Simulation summary

rev-vdW-DF2 gives the elementary step Ta(CH3O)4(NH2)(ad) → Ta(CH3O)3(NH2)(ad) + CH3O(ad) on ε-TaN(10-11) terminated by N atoms a d_TS(Ta-O), breaking bond of 3.19 angstrom, a TS imaginary mode frequency with a frozen slab (absolute value) of 82 cm⁻¹, a net atomic Bader charges summed over the adsorbate in the transition state of -0.75 e and a zero-point energy correction to the forward activation energy of 0.00 eV.